Computed values

InGa3Sb4 in I-42m, I-42m order by DFT-PBEsol -> configurational energy (P-4m2 ordering taken as zero) -1.845 meV per atom
Mn3Co3Ni2N2 in Pmmm by optB88-vdW (remark: doubtful: it includes the strain energy of another functional's geometry) -> configurational energy (P-4m2 ordering taken as zero) -3.602 meV per atom
Al1 In1 Sb2 in F-43m by DFT (LDA) -> configurational energy (P-4m2 ordering taken as zero) 6.052 meV per atom
GaAlP2 in Ima2 by PET-OMAD-S (machine-learned potential) -> configurational energy (P-4m2 ordering taken as zero) -0.572 meV per atom
AlGaAs2 in Ima2 by DFT-PBEsol -> configurational energy (P-4m2 ordering taken as zero) -0.506 meV per atom
InAlP2 in Ima2 by GFN1-xTB (tight binding) -> configurational energy (P-4m2 ordering taken as zero) 0.850 meV per atom
Cd1 N2 Rb1 Y1 in Ima2 by DFT (LDA) (remark: doubtful: it includes the strain energy of another functional's geometry) -> configurational energy (P-4m2 ordering taken as zero) 115.4 meV per atom
Ga1 In1 Sb2 in F-43m by PBE+D3 -> configurational energy (P-4m2 ordering taken as zero) 6.078 meV per atom